Calculated properties

Crystal  Symmetry  Functional  Result
Pd3MoZr4  P4/mmm, no. 123  r2SCAN meta-GGA  resistivity–mean free path product along the worst axis 13.1 ×10⁻¹⁶ Ω m²
Zn4VTi5  P4/mmm, no. 123  r2SCAN meta-GGA  resistivity–mean free path product along the worst axis 83.1 ×10⁻¹⁶ Ω m²
Cr4AcSe8  R-3m, no. 166  r2SCAN+rVV10  resistivity–mean free path product along the worst axis 747 ×10⁻¹⁶ Ω m²; current spin polarization 67 %
Pd4Au5Zn  P4/mmm  r2SCAN meta-GGA  resistivity–mean free path product along the worst axis 15.1 ×10⁻¹⁶ Ω m²
Cu10YCa  Pmmm, no. 47  r2SCAN meta-GGA  resistivity–mean free path product along the worst axis 16.8 ×10⁻¹⁶ Ω m²
PdAg4Au2  Cmmm  r2SCAN meta-GGA  resistivity–mean free path product along the worst axis 22.6 ×10⁻¹⁶ Ω m²
Pt3RhLa2As4  P-4m2, no. 115  r2SCAN meta-GGA  resistivity–mean free path product along the worst axis 45.6 ×10⁻¹⁶ Ω m²
Zr4NiCu  I422  r2SCAN meta-GGA  resistivity–mean free path product along the worst axis 16.4 ×10⁻¹⁶ Ω m²
TaTi3  Imm2, no. 44  r2SCAN meta-GGA  resistivity–mean free path product along the worst axis 16.6 ×10⁻¹⁶ Ω m²
Mg8Ni2Pt  C2/m  r2SCAN meta-GGA  resistivity–mean free path product along the worst axis 15.9 ×10⁻¹⁶ Ω m²
Zn3IrRh2Y3  P-62m, no. 189  r2SCAN meta-GGA  resistivity–mean free path product along the worst axis 19.5 ×10⁻¹⁶ Ω m²
Sn4CuIr3La2  P-4m2, no. 115  r2SCAN meta-GGA  resistivity–mean free path product along the worst axis 55.6 ×10⁻¹⁶ Ω m²
CrZr2B6  P6/mmm, no. 191  r2SCAN meta-GGA  resistivity–mean free path product along the worst axis 27.8 ×10⁻¹⁶ Ω m²; current spin polarization -5 %
HfTiCu3  P4/nmm  r2SCAN meta-GGA  resistivity–mean free path product along the worst axis 64.0 ×10⁻¹⁶ Ω m²
Tl6LaCa5  Cmmm, no. 65  r2SCAN meta-GGA  resistivity–mean free path product along the worst axis 23.1 ×10⁻¹⁶ Ω m²
Y4Ni3Rh  Pmm2  r2SCAN meta-GGA  resistivity–mean free path product along the worst axis 33.6 ×10⁻¹⁶ Ω m²
Ga2Mn3MoC2  P3m1, no. 156  r2SCAN meta-GGA  resistivity–mean free path product along the worst axis 64.6 ×10⁻¹⁶ Ω m²
AlZn2PtLa  Imm2, no. 44  r2SCAN meta-GGA  resistivity–mean free path product along the worst axis 17.7 ×10⁻¹⁶ Ω m²
SrRhAuGa2  P4/nmm  r2SCAN meta-GGA  resistivity–mean free path product along the worst axis 20.5 ×10⁻¹⁶ Ω m²
Ga9Zn2Ca3  Immm, no. 71  r2SCAN meta-GGA  resistivity–mean free path product along the worst axis 18.3 ×10⁻¹⁶ Ω m²
In2Hf8C3N3  P-3m1, no. 164  r2SCAN meta-GGA  resistivity–mean free path product along the worst axis 56.3 ×10⁻¹⁶ Ω m²
InHg2Li8  R-3m, no. 166  r2SCAN meta-GGA  resistivity–mean free path product along the worst axis 14.6 ×10⁻¹⁶ Ω m²
Ga2AgTe4  P-42m, no. 111  r2SCAN+rVV10  resistivity–mean free path product along the worst axis 91.4 ×10⁻¹⁶ Ω m²
Co9Ta2Hf  R-3m, no. 166  r2SCAN meta-GGA  resistivity–mean free path product along the worst axis 16.1 ×10⁻¹⁶ Ω m²; current spin polarization 27 %